First-principles data

Compound; Space group; Functional; Remark; Spin-spiral twist rate q [° per nm]; Pitch length of the magnetic spiral [Å]; Departure from collinearity between the closest mutually rotated neighbouring moments in the spiral [deg]
Cu2 Mg3 Mn1 O16 V4; C2/m; r2SCAN+U; with a gain too small to trust; 165; 22; 49
Fe6 O12 Te1; R-3; r2SCAN meta-GGA; -; 304; 12; 81